Simulation summary

r²SCAN + spin-orbit coupling run on Ta2Ru3Sn2 [R3m] finished: valence spin splitting = 18 meV, valence spin splitting coefficient α = 0.35 eV Å, conduction spin splitting = 0.00 meV, conduction spin splitting coefficient α = 0.09 eV Å
r²SCAN + spin-orbit coupling run on Rb4TeSe [P4/mmm] finished: valence spin splitting = 0.00 meV, valence spin splitting coefficient α = 0.00 eV Å, conduction spin splitting = 0.00 meV, conduction spin splitting coefficient α = 0.00 eV Å
r²SCAN + spin-orbit coupling run on copper indium hafnium sulfide CuInHfS4 [Imma] finished: valence spin splitting = 0.00 meV, valence spin splitting coefficient α = 0.00 eV Å, conduction spin splitting = 0.00 meV, conduction spin splitting coefficient α = 0.00 eV Å
r²SCAN + spin-orbit coupling run on alunite (KAl3(SO4)2(OH)6) finished: valence spin splitting = 0.00 meV, valence spin splitting coefficient α = 0.00 eV Å, conduction spin splitting = 0.00 meV, conduction spin splitting coefficient α = 0.00 eV Å
r²SCAN + spin-orbit coupling run on cesium potassium rhenium oxide Cs4KReO6 [C2/m] finished: valence spin splitting = 0.00 meV, valence spin splitting coefficient α = 0.00 eV Å, conduction spin splitting = 0.00 meV, conduction spin splitting coefficient α = 0.00 eV Å
r²SCAN + spin-orbit coupling run on potassium strontium iodide K2Sr3I8 [C2/m] finished: valence spin splitting = 0.00 meV, valence spin splitting coefficient α = 0.00 eV Å, conduction spin splitting = 0.00 meV, conduction spin splitting coefficient α = 0.00 eV Å
r²SCAN + spin-orbit coupling run on potassium palladium iodide K2PdI4 [I4/mmm] finished: valence spin splitting = 0.00 meV, valence spin splitting coefficient α = 0.00 eV Å, conduction spin splitting = 0.00 meV, conduction spin splitting coefficient α = 0.00 eV Å
r²SCAN + spin-orbit coupling run on KV2IO8 [C2/m] finished: valence spin splitting = 0.00 meV, valence spin splitting coefficient α = 0.00 eV Å, conduction spin splitting = 0.00 meV, conduction spin splitting coefficient α = 0.00 eV Å
r²SCAN + spin-orbit coupling run on Ba2As3 [P21/c] finished: valence spin splitting = 0.00 meV, valence spin splitting coefficient α = 0.00 eV Å, conduction spin splitting = 0.00 meV, conduction spin splitting coefficient α = 0.00 eV Å
r²SCAN + spin-orbit coupling run on RaBe2Si2O7 [Pmn21] finished: valence spin splitting = 38 meV, conduction spin splitting = 0.00 meV, conduction spin splitting coefficient α = 0.08 eV Å
r²SCAN + spin-orbit coupling run on cesium lanthanum bromide Cs3LaBr6 [C2/c] finished: valence spin splitting = 0.00 meV, valence spin splitting coefficient α = 0.00 eV Å, conduction spin splitting = 0.00 meV, conduction spin splitting coefficient α = 0.00 eV Å
r²SCAN + spin-orbit coupling run on NaBaBiHfO6 [F-43m] finished: valence spin splitting = 0.00 meV, conduction spin splitting = 0.00 meV
r²SCAN + spin-orbit coupling run on Cu2MgSiS4 [I-42m] finished: valence spin splitting = 0.00 meV, valence spin splitting coefficient α = 0.09 eV Å, conduction spin splitting = 0.00 meV
r²SCAN + spin-orbit coupling run on Ag2HfF6 [P42/mnm] finished: valence spin splitting = 0.00 meV, valence spin splitting coefficient α = 0.00 eV Å, conduction spin splitting = 0.00 meV, conduction spin splitting coefficient α = 0.00 eV Å
r²SCAN + spin-orbit coupling run on In3GaO6 [Cmc21] finished: valence spin splitting = 0.00 meV, conduction spin splitting = 0.00 meV
r²SCAN + spin-orbit coupling run on ZnSn2F6 [P21/c] finished: valence spin splitting = 0.00 meV, valence spin splitting coefficient α = 0.00 eV Å, conduction spin splitting = 0.00 meV, conduction spin splitting coefficient α = 0.00 eV Å